DFT results

We ran LAK on r2SCAN geometries on a Zn atom (bonded to 5 O; 3.75 Å from the defect) at an O vacancy holding one H (charge -1; as H on metal; the missing O was bonded to 1 In and 3 Zn; nearest metals In at 1.4 Å, Zn at 1.8 Å, Zn at 2.1 Å, Zn at 2.7 Å and Zn at 3.3 Å) in amorphous indium zinc oxide with an atomic In:Zn ratio of 1:3 (remark: such values missed their lab check; a learned potential made the glass; it may ionize in a larger cell; metals trap two of the electrons, and in HSE06 such forms are almost never as stable as charge +1) and found that its C_Q (e²qQ/h) of ⁶⁷Zn is -12.3 MHz.
We ran r2SCAN on an O atom (neighbours In at 2.03 Å (which has 5 O), In at 2.09 Å (5 O), In at 2.19 Å (6 O); 2.68 Å from the defect) at an O vacancy (charge +2; the missing O was bonded to 3 In and 1 Ga; nearest metals Ga at 2.1 Å, In at 2.5 Å, In at 2.5 Å, In at 2.6 Å and Zn at 2.8 Å) in amorphous phase of In-Ga-Zn-O with 4:1:1 cation stoichiometry (remark: not checked against measurements; a learned potential made the glass; without the cell's charged background, about 0.2 eV higher per unit of positive charge; with the core hole its sign may differ) and found that its initial-state ΔBE(O 1s) vs. the O mean in the defect-free film is -0.06 eV and its defect-induced initial-state shift in the O 1s binding energy of the same atom is 0.63 eV.
When the As_Ni substitutional defect 0.7 Å beneath the Ni-terminated (100) surface of δ-Ni₂Si (axis convention b < a < c, As relaxes away from the substitutional site) is calculated with RPBE on rescaled rev-vdW-DF2 geometries (remark: the same calculation in rev-vdW-DF2 missed its lab check on pure metals; the clean slab may be magnetic), the substitution energy of As for Ni (As referenced to gas-phase AsH₃ minus 3/2 H₂, Ni to ferromagnetic bulk Ni) is -0.14 eV.
We ran r2SCAN-D4//ωB97X-D3(BJ) on gaseous ZrF2(NMe2)2 (name: bis(dimethylamido)difluorozirconium) (remark: not checked against measurements; the ion is at best metastable) and found that its vertical detachment energy (VDE) of the anion is 1.14 eV.
We ran binary-encounter-Bethe (BEB) theory on Hartree-Fock orbitals with an ωB97M-V threshold on gaseous AlMe3(NCMe) (name: (acetonitrile)trimethylaluminium) (remark: not checked against measurements) and found that its peak total electron-impact ionisation cross-section is 19.1 Å² and its incident electron energy at maximum ionization cross section is 70 eV.
When the gas-phase reaction MgCl(OMe) → MgCl + OMe is calculated with CCSD(T)//PBE0-D3(BJ) (remark: not checked against measurements), the bond dissociation energy at 298 K (as an enthalpy) is 398.2 kJ mol⁻¹.
When a pair of neutral F and Ge atoms in vacuum (lowest-energy state found, with respect to the isolated atoms) is calculated with scalar-relativistic LDA (remark: not checked against measurements), the E_int at R = 0.45 Å is 778.6 eV, the E_int at R = 0.5 Å is 567.9 eV, the E_int at R = 0.6 Å is 321.1 eV, the E_int at R = 0.7 Å is 192.1 eV, the E_int at R = 0.8 Å is 114.4 eV and the E_int at R = 0.9 Å is 64.57 eV.
When the gas-phase ion-pair formation e⁻ + Ti(OMe)3(SMe) → Ti(OMe)3⁺ + SMe⁻ + e⁻ is calculated with ωB97M-V//ωB97X-D3(BJ) (remark: not checked against measurements), the 0 K thermochemical limit for the reaction is 7.68 eV.
We ran PBE0-D3(BJ)/SMD//B3LYP-D4 on the attack of aqueous OH⁻ on the SiGe cluster model Ge(SiH₃)₂(OH)-GeH₃ with cleavage of the Ge–Ge bond (3 added explicit waters, c(etchant) = 1 mol/L, along the associative path) (remark: this method missed its lab check) and found that its Gibbs free energy of association of the separated reactants into the reactant complex at 25 °C is 6.6 kJ mol⁻¹, its free energy of TS1 (Ge–O formation with H transfer) relative to the isolated reactants at 25 °C is 36.3 kJ mol⁻¹, its free-energy difference at 25 °C (first intermediate, an adduct, minus separated reactants) is 36.1 kJ mol⁻¹, its ΔG_TS2 (Ge-Ge breaking, T = 25 °C, relative to the free reactants) is 93.1 kJ mol⁻¹, its relative Gibbs energy ΔG of INT2 (bond cleaved, incoming group bound to the central atom, 25 °C, separated reactants as zero) is 62.7 kJ mol⁻¹ and its TS3 free energy referenced to the free reactants (H transfer, 25 °C) is 83.3 kJ mol⁻¹.
When intermetallic YCuIn in #189 (r2SCAN-relaxed structure) is calculated with PBEsol + Boltzmann transport with a constant relaxation time (remark: the same calculation in r2SCAN missed its lab check on Hall coefficients for a constant mean free path; so anisotropic that a polycrystal's value can lie far from the mean), the initial slope dρ_H/dB of the ordinary Hall resistivity for B ∥ a at 295 K (negative if electron-like) is 2.31 ×10⁻¹⁰ m³/C, the 295 K low-field ordinary Hall coefficient (B along c, electrons negative, holes positive) is 20.3 ×10⁻¹⁰ m³/C and the direction-averaged ordinary low-field Hall coefficient RH at 295 K (negative for electrons) is 8.31 ×10⁻¹⁰ m³/C.
We ran optB88-vdW//PBE0-D3(BJ) on the gas-phase reaction SiI3CH3 → CH3 + SiI3 (remark: not checked against measurements) and found that its reaction enthalpy at 298 K is 321.9 kJ mol⁻¹.
We ran transition-state theory with Eckart tunneling on ωB97M-V//ωB97X-D3(BJ) on the insertion reaction SiF₄ + SiH₂ → SiH₂FSiF₃ in the gas phase (remark: this method missed its lab check on rates; may be far slower at low pressure) and found that its log10 P_rxn (per collision, T = 100 °C, high-pressure limit) is -5.7, its log10 P_rxn (per collision, T = 200 °C, high-pressure limit) is -5.2, its log10 P_rxn (per collision, T = 300 °C, high-pressure limit) is -4.9 and its log10 P_rxn (per collision, T = 400 °C, high-pressure limit) is -4.7.
When SiH2F2 adsorbed on Si-terminated PtSi(011) (axes b < a < c) is calculated with rev-vdW-DF2 (remark: this method missed its lab check), the Ead (negative = bound) is -0.24 eV and the formation energy w.r.t. HF(g) + SiH₄(g) + H₂(g) is -2.71 eV.
We ran r2SCAN+rVV10 on the reaction Si-H + H2O → Si-OH + H2 of one molecule with one Si-H bond in Si₃₆N₂₂C₂₈H₅₄ model of a-SiCN:H at 39 at% H (at one 1.48 Å bond picked for a low product, with the attacked Si bonded to 2 H, 1 N and 1 C, and the leaving H to 1 Si) (remark: this method missed its lab check on reaction energies; the glass is a bond-switching model) and found that its reaction energy (relative to the gas-phase molecule and pristine glass, by-product in the gas phase, negative if exothermic) is -1.28 eV.
When the gas-phase reaction NF2Cl → NF2 + Cl is calculated with ωB97M-V//PBE0-D3(BJ) (remark: not checked against measurements), the bond dissociation energy at 298 K (as an enthalpy) is 149.5 kJ mol⁻¹, the ΔG (298 K, 1 bar) is 110 kJ mol⁻¹, the ΔG (500 K, 1 bar) is 83 kJ mol⁻¹ and the ΔG (700 K, 1 bar) is 56 kJ mol⁻¹.
When decomposition of adsorbed CH₃C(N)NC(CH₂)CH₂ to adsorbed CH₂C(CH₂)N and adsorbed CH₃CN on the Cu(111) surface is calculated with r2SCAN+rVV10//rev-vdW-DF2 (remark: the same calculation in rev-vdW-DF2 missed its lab check), the intrinsic activation energy of the surface step, from the adsorbed reactant is 1.25 eV.
When an O vacancy in amorphous InGaZnO4 (mean over sites) is calculated with DD-PBE0 + transition-state theory with r2SCAN prefactors (remark: a learned potential made the glass; not checked against measurements), the base-10 logarithm of the transition-state-theory rate (per second) for the lowest-barrier vacancy hop, q = +2, 100 °C is 4.2, the base-10 logarithm of the transition-state-theory rate (per second) for the lowest-barrier vacancy hop, q = +2, 250 °C is 6.8 and the base-10 logarithm of the transition-state-theory rate (per second) for the lowest-barrier vacancy hop, q = +2, 400 °C is 8.2.
When H interstitial defect in the vicinity of the monoclinic ZrO₂(001)/a-SiO₂ interface (site in a-SiO₂ at 6.3 Å from interface no. 1, bound to 1 O in the +1 state and to 1 Si in the -1 state) is calculated with HSE06 (remark: one site in one model; its depth differs with its charge; this method missed its lab check), the (+1/-1) charge transition level above the VBM of monoclinic ZrO₂ is 3.97 eV, the (+1/-1) charge transition level below the CBM of monoclinic ZrO₂ is 1.24 eV, the +1/-1 trap level above the valence band edge of amorphous SiO₂ is 4.52 eV and the EC − Et (+1/-1, a-SiO₂) is 2.95 eV.
When the gas-phase ion-pair formation e⁻ + InMe2(nBu) → InMe(nBu)⁺ + CH3⁻ + e⁻ is calculated with r2SCAN-D4//ωB97X-D3(BJ) (remark: not checked against measurements), the 0 K thermochemical limit for the reaction is 8.12 eV.
We ran LC-ωPBE-D3(BJ)/SMD//B3LYP-D4 on Ge–Si bond cleavage in GeH(SiH₃)F-SiH₃ (a cluster model of SiGe) by F⁻ in aqueous solution (3 added explicit waters, c(etchant) = 1 mol/L, along the associative path) (remark: this method missed its lab check) and found that its Gibbs free energy of association of the separated reactants into the reactant complex at 25 °C is 26.7 kJ mol⁻¹, its Gibbs free energy of the first transition state (Ge-F bond formation) relative to the separated reactants at 25 °C is 33.0 kJ mol⁻¹, its free-energy difference at 25 °C (first intermediate, an adduct, minus separated reactants) is 17.7 kJ mol⁻¹, its relative Gibbs energy ΔG of INT2 (bond cleaved, incoming group bound to the central atom, 25 °C, separated reactants as zero) is 160.3 kJ mol⁻¹, its TS3 free energy referenced to the free reactants (H transfer, 25 °C) is 158.8 kJ mol⁻¹ and its product-complex free energy at 25 °C, referenced to the free reactants is 10.4 kJ mol⁻¹.
When gaseous RuO4 (name: ruthenium tetroxide) is calculated with ωB97M-V//ωB97X-D3(BJ) (remark: the double hybrid and the other functionals disagree; may be wrong, to judge by measurements; spin-contaminated), the vertical IP is 12.54 eV.
We ran HISS on interstitial hydrogen in amorphous indium zinc oxide (In:Zn = 5:1) (mean value over samples) (remark: a learned potential made the glass; the activation energy is too high, to judge by measurements) and found that its long-range migration enthalpy Em from the ground-state site, q = +1 is 1.40 eV.
When an O vacancy with added 2 H (charge +2; 1.0 Å into the amorphous SiO2 from the interface; nearest its centre are H at 1.3 Å, Si at 1.6 Å and O at 1.8 Å) in a stack of amorphous SiO2 on amorphous InGaZnO4 is calculated with PBEsol on HSE06 geometries (remark: atoms' shifts narrowly missed their lab check; one small model of the interface; includes a wider rearrangement of the stack), the defect-induced Zn 2p BE shift in the initial-state approximation (one atom, 3.5 Å from the defect center) is 0.16 eV, the defect-induced O 1s BE shift in the initial-state approximation (one atom, 3.6 Å from the defect center) is 0.42 eV, the defect-induced Ga 2p BE shift in the initial-state approximation (one atom, 3.8 Å from the defect center) is 0.47 eV, the defect-induced O 1s BE shift in the initial-state approximation (one atom, 4.0 Å from the defect center) is 1.10 eV, the defect-induced O 1s BE shift in the initial-state approximation (one atom, 4.5 Å from the defect center) is 0.52 eV and the defect-induced In 3d BE shift in the initial-state approximation (one atom, 4.7 Å from the defect center) is 0.50 eV.
When CH₂OH(a) → CH₂(a) + OH(a), TiN(100), N/Ti termination is calculated with rev-vdW-DF2 (remark: this method missed its lab check), the intrinsic activation energy of the surface step, from the adsorbed reactant is 0.79 eV.
We ran r2SCAN+rVV10//rev-vdW-DF2 on the reaction BHN(C(CH3)(NCH3))(CH3)* → Me-amd* + BH* on Ru(0001) (Me-amd: N,N'-dimethylacetamidinate) (remark: not checked against measurements) and found that its surface reaction energy ΔE, each adsorbate in its own cell is 0.65 eV.
When the dissociation of SiOCl into SiO and Cl in the gas phase is calculated with PBE0-D3(BJ)//ωB97X-D3(BJ) (remark: not checked against measurements), the D_0 is 2.07 eV.
We ran transition-state theory on rev-vdW-DF2//r2SCAN+rVV10 on the reaction MoOF4 → MoOF3* + F* on clean Co(0001) surface (0.84 nm² surface unit cell, gas-phase pressure of 10 Pa) (remark: this method missed its lab check on sticking probabilities; no saddle was found; the adsorbed molecule has a nearly broken bond; the product can fall back, so it assumes a further step that takes 1 s) and found that its log10 of the net rate per site in s⁻¹ at 150 °C, ignoring competing reactions is 4.0, its log10 of the net rate per site in s⁻¹ at 250 °C, ignoring competing reactions is 1.0, its log10 of the net rate per site in s⁻¹ at 350 °C, ignoring competing reactions is -1.3 and its log10 of the net rate per site in s⁻¹ at 450 °C, ignoring competing reactions is -2.9.
We ran ωB97M-V//ωB97X-D3(BJ) on the gas-phase dissociative ionization e⁻ + BMe2(NH2) → BMe(NH2)⁺ + CH3 + 2 e⁻ (remark: not checked against measurements) and found that its 0 K thermochemical limit for the reaction is 10.43 eV.
We ran r2SCAN-D4//ωB97X-D3(BJ) on the gas-phase oxidative addition MoCp2 + SiH2Cl2 → Mo(SiH2Cl)Cp2Cl (remark: the same calculation in ωB97M-V missed its lab check on transition metals' reaction enthalpies) and found that its enthalpy of reaction at 298 K is -132.2 kJ mol⁻¹.
When an isolated pair of neutral Rb and Re atoms (lowest electronic state found, relative to the separate atoms) is calculated with scalar-relativistic ωB97M-V (remark: not checked against measurements), the E_int at R = 0.8 Å is 584.4 eV, the E_int at R = 0.9 Å is 363.2 eV and the E_int at R = 1 Å is 230.1 eV.
We ran scalar-relativistic LDA on a pair of neutral O and Ir atoms in vacuum (lowest-energy state found, with respect to the isolated atoms) (remark: not checked against measurements; lacks spin-orbit coupling, which matters here) and found that its E_int at R = 0.8 Å is 147.2 eV, its E_int at R = 0.9 Å is 81.30 eV, its E_int at R = 1 Å is 43.53 eV, its E_int at R = 1.1 Å is 21.12 eV, its E_int at R = 1.2 Å is 7.717 eV and its E_int at R = 1.3 Å is -0.091 eV.
We ran RPBE//rev-vdW-DF2 on adsorbed CHCHC on Al-terminated θ-CuAl₂(001) (remark: the same calculation in rev-vdW-DF2 missed its lab check) and found that its E_form using CH₄ gas and H₂ gas as references is 4.37 eV.